DFT results

## PrY15Mo16O48 in Cm
r2SCAN+U results
remark: 4f moments left out
largest atomic magnetic moment: 1.67 μB
J_s: 0.00 T
energy advantage of parallel spin alignment over the best alternative arrangement: -60 meV per magnetic atom

## (110)-oriented Heusler Co₂NbAl surface
r2SCAN results
E_ad of C using r²SCAN: 0.819 eV
ΔE_ads(CH₃) at the r²SCAN level: -0.07 eV
difference in adsorption energy (C minus CH₃) at the r2SCAN level: 0.89 eV

## (001)-oriented Y₂NiInGe₅ surface in Amm2, spin polarisation off
r2SCAN results
specific surface energy: 1.00 J m⁻²

## La4Pd3Zn in Pmm2
r2SCAN results
formation energy: -0.70 eV atom⁻¹

## HfZr3 in P63/mmc, (21-30) surface
r2SCAN results
electron work function: 3.32 eV

## PdBe₇Sn₈As₁₆ in I-4
r2SCANh results
largest atomic magnetic moment: 0.11 μB
J_s: 0.01 T

## ZnAlON in Pmc21, (010) surface
HSE06, as a correction to r2SCAN+rVV10 results
HSE06-calculated ionization energy (IE): 6.69 eV
E_vac − E_CBM (HSE06, most stable face): 3.22 eV

## RbHoO₂ in R-3m
r2SCAN results
formation energy: -3.00 eV atom⁻¹

## (101)-oriented Ca₃CuAg surface in Pmc2₁
r2SCAN+rVV10 results
specific surface energy: 0.80 J m⁻²

## (001)-oriented KInSb₄ surface in Pnma
r2SCAN+rVV10 results
specific surface energy: 0.50 J m⁻²

## PdSb₇Te₁₆F₄₈ in P1
r2SCAN+rVV10 results
remark: the magnetic order is undecided
largest atomic magnetic moment: 0.13 μB
J_s: 0.01 T
energy advantage of parallel spin alignment over the best alternative arrangement: 3 meV per magnetic atom

## YMoO3 in Pnma
r2SCAN+U+rVV10 results
density ρ: 6.31 g cm⁻³
signed distance to the hull of all other phases (positive above): -34 meV/atom

## Sc₂Mg₂Zr in I4/mmm
r2SCAN results
net magnetic moment μ: 0.00 Bohr magnetons per atom

## GaTi₃N₂ in P6₃/mmc, dilute solid solution of nickel
r2SCAN results
Ni solution energy E_sol: 0.45 eV
E_sol(Ni) at the solubility limit: 1.13 eV
change in supercell volume due to one Ni atom: -1.6 Å³

## (015)-oriented Sc₃Cu₄Ga₄ surface in Immm
r2SCAN results
electron work function: 4.13 eV

## Hf15Ti16FeAl16 in P-3m1
r2SCAN results
shear elastic modulus: 76 GPa
modulus of elasticity in tension: 185 GPa